First-principles data

At the DD-PBE0 on HSE06 geometries level, Ti in an interstitial position (Ti$_\text{i}$) in wurtzite gallium(III) nitride (charge +3, spin 1/2, about Cs symmetry, nucleus: Ga with 4 N at 1.83 to 2.21 Å, 1 Ti at 2.46 Å and 3 Ga at 2.63 to 2.72 Å, 2.46 Å from the atom with the most spin) (remark: the isotropic part lacks core polarization) shows an A$_{iso}$(⁶⁹Ga) of -23.7 MHz and a Ga-69 dipolar hyperfine constant A$_{dip}$ (A∥ = A$_{iso}$ + 2A_dip) of 13.1 MHz.
At the rev-vdW-DF2 level, the decomposition of adsorbed Ta(NH$_{3}$)Br to adsorbed Ta(NH$_{2}$)Br and adsorbed H on the nitrogen-terminated (10$\bar{1}$1) face of ε-TaN (remark: this method missed its lab check) shows an activation energy from the adsorbed reactant of 0.54 eV.
At the r2SCAN+rVV10 on rev-vdW-DF2 geometries level, an ordered monolayer of the alkyne C14H26 (R-C≡CH → RCC* + ½ H2, R = dodecyl) on bare Cu(111) (4.55 molecules per nm², 1 per cell) (remark: not checked against measurements) shows an average reaction energy per adsorbate (uncoated surface and gas as reference, negative = favourable) of -1.89 eV and a Φ$_{bare}$ of 4.94 eV.
According to dielectric-dependent range-separated hybrid r2SCAN, N on Se's site beside a vacancy of Se across the layer in free-standing monolayer 2H-MoSe$_{2}$ (remark: such values missed their lab check) has an ε(+1/0) − E$_{v}$ of 0.84 eV, an E$_{c}$ − ε(+1/0) of 1.60 eV, an ε(+1/0) vs. vacuum of -5.15 eV, an ε(0/−1) − E$_{v}$ of 1.64 eV, an E$_{c}$ − ε(0/−1) of 0.80 eV and an ε(0/-1) vs. vacuum of -4.35 eV.
According to rev-vdW-DF2//r2SCAN+rVV10, the reaction Hf(NMe2)4 → C8H23HfN4* + H* (by C-H scission; Hf(NMe2)4 = tetrakis(dimethylamido)hafnium) at a full inhibitor layer of trimethylamine (bound by NMe3 → C3H8N* + ½ H2; 3.2 per nm²) on bare Ru(0001) surface (lateral cell area: 1.57 nm²) (remark: not checked against measurements) has an apparent barrier (transition state vs. separated reactants) of 0.72 eV, an activation energy from the adsorbed state of 1.40 eV, a TS energy on the inhibited surface relative to that on the uninhibited surface, each at its best site of 3.56 eV and a reaction energy before product desorption, relative to the separated reactants of 0.19 eV.
At the RPBE on r2SCAN+rVV10 geometries level, isolated Al atom on a suspended pristine GaSe monolayer (remark: the same calculation in r2SCAN+rVV10 missed its lab check; may not be converged) shows an E$_{b}$ at the lowest-energy site, relative to the free atom (positive = bound) of 0.57 eV.
At the HSE06 ΔSCF on r2SCAN+rVV10 geometries level, a C atom (in C7H10Ru; bonded to 3 H and C) of the adsorbed product of the step Si-H* + Ru(EtCp)(dmpd) → Si-Ru(EtCp)* + Hdmpd (dmpd = 2,4-dimethylpentadienyl) on H–Si(100)(2×1) with one Si–H bond per dimer atom (surface coverage 0.85 nm⁻²) (remark: not checked against measurements; the product may have lower forms) shows a core-level C 1s binding-energy shift (relative to C bonded to 3 H and C in gaseous Ru(EtCp)(dmpd), 1.52 Å from its heavy neighbour) of -0.52 eV.
According to PBEsol on rescaled r2SCAN geometries, an unsupported (10$\bar{1}$0) film with a thickness of 1.12 nm, made of molybdenum phosphide (MoP) [P$\bar{6}$m2] (8 atomic layers thick, inequivalent surfaces, P-terminated top covered by an ordered nitrogen overlayer at 9.7 atoms nm⁻²) (remark: this method missed its lab check on elements' work functions) has an average work function of the top and bottom surfaces of 4.71 eV.
At the ωB97M-V/SMD//B3LYP-D4 level, the aqueous cleavage of the Si-O bond of Si(OSiH3)(CH3)2-OSiH3 (a cluster model of a low-k organosilicate) by H3PO4 (3 further explicit waters, etchant at 1 mol/L, direct path with no adduct) (remark: this method missed its lab check) shows a Gibbs free energy barrier at 25 °C (largest rise from the reactants or any preceding minimum) of 94.0 kJ/mol, a lg(k/s⁻¹) per bond from Eyring theory at 25 °C and c(etchant) = 1 mol/L of -3.7 and a dilute-limit log k at 25 °C (k = second-order Eyring rate constant per bond in M⁻¹ s⁻¹) of -3.7.
At the r2SCAN level, an O atom (bonded to 3 In and 2 Zn; to 2 In and 2 Zn without the defect; 2.45 Å from the defect) at interstitial H (charge -1; as H on metal; nearest metals Zn at 1.7 Å, Zn at 1.9 Å, In at 2.5 Å, Zn at 2.6 Å and Zn at 2.7 Å) in indium zinc oxide (amorphous, 1 In per 5 Zn) (remark: not checked against measurements; a learned potential made the glass; usually not the lowest form at this charge; without the cell's charged background, about 0.2 eV higher per unit of positive charge; with the core hole its sign may differ) shows an initial-state contribution to the O 1s binding energy shift from the average over O atoms in the defect-free film of -0.21 eV and an initial-state O 1s core-level shift (CLS) from the same atom's binding energy in the pristine structure of -0.08 eV.
According to HSE06-D3(BJ)//r2SCAN+rVV10, the reaction Ge2H6(g) + Cl* → GeH3* + GeH3Cl(g) (exchange with a surface group; the two bonds swap partners) at a surface Ge atom next to Ge on Cl-terminated Si(001)-(2×1) (2.36 nm² slab cell) (remark: not checked against measurements) has an E$_{ads}$ before reaction (negative = bound) of -0.31 eV, an energy of the separated products relative to the separated reactants of -0.39 eV and an energy change from separated reactants to products still adsorbed on the surface of -0.36 eV.
According to ωB97X-D3(BJ), gaseous Ru(SiH3)(CH3)(CO)2 has a net dipole moment of 2.51 D.